Computed values

Calculations on AlSeH in P1, no. 1 with r2SCAN+D3(BJ) (remark: doubtful: the differences between the cells may be largely numerical noise or rounding; without LO-TO splitting) yield a highest phonon wavenumber at q = 0 (without LO–TO splitting) of 4363 cm^-1.